Simulation summary

Mg2HfSn2Se8 in C2/m, #12, Cu_{i} center by r2SCAN+rVV10 (remark: may include the filling of a band) => Cu binding energy (one added atom) 0.33 eV
Rb7LiHf22Te48 in P1, #1, Cu_{i} center by r2SCAN+rVV10 (remark: may include the filling of a band) => Cu binding energy (one added atom) 0.14 eV